Relaxed structures from a DFT study of Mn substituting for Cu at the Σ5 (210)[001] symmetric tilt grain boundary in fcc Cu; one Mn atom per 0.14 nm² of boundary, pulled along its normal at 0 K with the lateral lattice held, 30-site bicrystal 3.6 Å across at its narrowest with boundaries 12 Å apart

They can include metastable forms, forms that only their symmetry keeps from distorting, and reference structures, such as a clean host or a free molecule. Many lattices were held, and may come from another functional. Learned potentials proposed many of the starting structures, and made any amorphous part.

A periodic cell (28 Cu and 2 Mn atoms, net moment 8.7 μB), relaxed in RPBE with the lattice held, which leaves a tensile stress of 15.7 GPa along z:
30
Lattice="3.6801 0 0 -1.84 4.1144 0 0 0 30.7419" pbc="T T T"
Cu 0.91 2.47 1.441
Cu 2.747 0.788 2.453
Cu -0.931 3.256 3.381
Cu 0.908 1.621 4.325
Cu 0.909 4.098 5.292
Cu -0.933 2.459 6.237
Cu 0.909 0.822 7.192
Cu 0.91 3.295 8.151
Cu 2.751 1.656 9.105
Cu 0.912 0.017 10.051
Cu 0.911 2.493 11.018
Cu 2.752 0.859 11.961
Cu -0.928 3.327 12.887
Cu 0.912 1.643 13.903
Mn 2.751 0.018 15.373
Cu 0.912 1.645 16.822
Cu -0.926 3.327 17.827
Cu 2.753 0.857 18.756
Cu 0.914 2.491 19.701
Cu 0.914 0.016 20.669
Cu 2.755 1.653 21.612
Cu 0.914 3.291 22.566
Cu 0.913 0.82 23.526
Cu -0.928 2.458 24.478
Cu 0.912 4.097 25.424
Cu 0.912 1.62 26.39
Cu -0.927 3.256 27.334
Cu 2.752 0.785 28.262
Cu 0.912 2.468 29.272
Mn -0.928 4.098 30.723

A periodic cell (28 Cu and 2 Mn atoms, net moment 8.8 μB), relaxed in RPBE with the lattice held, which leaves a tensile stress of 15.7 GPa along z:
30
Lattice="3.6801 0 0 -1.84 4.1144 0 0 0 31.123" pbc="T T T"
Cu 0.911 2.49 1.499
Cu 2.749 0.8 2.527
Cu -0.93 3.264 3.457
Cu 0.909 1.627 4.403
Cu 0.907 4.102 5.372
Cu -0.933 2.461 6.322
Cu 0.909 0.821 7.282
Cu 0.909 3.293 8.242
Cu 2.75 1.651 9.201
Cu 0.912 0.011 10.151
Cu 0.912 2.487 11.119
Cu 2.75 0.85 12.065
Cu -0.929 3.314 12.999
Cu 0.91 1.624 14.02
Mn 2.75 0.01 15.536
Cu 0.915 1.622 17.065
Cu -0.923 3.311 18.09
Cu 2.756 0.849 19.019
Cu 0.917 2.484 19.966
Cu 0.918 0.009 20.934
Cu 2.757 1.649 21.885
Cu 0.917 3.291 22.845
Cu 0.916 0.818 23.805
Cu -0.926 2.461 24.765
Cu 0.915 4.101 25.716
Cu 0.915 1.626 26.684
Cu -0.925 3.262 27.631
Cu 2.754 0.798 28.563
Cu 0.916 2.486 29.584
Mn -0.926 4.102 31.095
